First-principles data

compound	symmetry	functional	bulk modulus B [GPa]
Ti₁₂Mo₄N₁₅	Fmm2	r2SCAN	306